Relaxed structures from a DFT study of a free-standing 0.97 nm diameter [110] nanowire of Al3Hf (I4/mmm); D022 structure, 24 atoms per repeat

They can include metastable forms, forms that only their symmetry keeps from distorting, and reference structures, such as a clean host or a free molecule. Many lattices were held, and may come from another functional.

A wire (18 Al and 6 Hf atoms), relaxed in PBEsol:
24
Lattice="5.5423 0 0 0 19.4 0 0 -9.7 16.8009" pbc="T F F"
Al 1.443 3.393 4.965
Al 4.099 3.393 4.965
Al 1.443 6.307 4.965
Al 4.099 6.307 4.965
Al 0 1.841 6.817
Al 0 7.859 6.817
Hf 0 4.85 6.858
Hf 2.771 2.069 7.018
Al 2.771 4.85 7.005
Hf 2.771 7.631 7.018
Al 1.345 0.825 9.112
Al 4.197 0.825 9.112
Al 1.383 3.517 9.114
Al 4.159 3.517 9.114
Al 1.383 6.183 9.114
Al 4.159 6.183 9.114
Al 1.345 8.875 9.112
Al 4.197 8.875 9.112
Al 2.771 1.999 11.093
Al 2.771 7.701 11.093
Hf 0 2.158 11.224
Al 0 4.85 11.232
Hf 0 7.542 11.224
Hf 2.771 4.85 11.446

A wire (18 Al and 6 Hf atoms), relaxed in r2SCAN:
24
Lattice="5.5423 0 0 0 19.4 0 0 -9.7 16.8009" pbc="T F F"
Al 1.442 3.385 4.972
Al 4.101 3.385 4.972
Al 1.442 6.315 4.972
Al 4.101 6.315 4.972
Al 0 1.834 6.806
Al 0 7.866 6.806
Hf 0 4.85 6.856
Hf 2.771 2.045 7.013
Al 2.771 4.85 6.998
Hf 2.771 7.655 7.013
Al 1.342 0.825 9.117
Al 4.201 0.825 9.117
Al 1.382 3.51 9.114
Al 4.16 3.51 9.114
Al 1.382 6.19 9.114
Al 4.16 6.19 9.114
Al 1.342 8.875 9.117
Al 4.201 8.875 9.117
Al 2.771 1.995 11.08
Al 2.771 7.705 11.08
Hf 0 2.152 11.239
Al 0 4.85 11.212
Hf 0 7.548 11.239
Hf 2.771 4.85 11.455
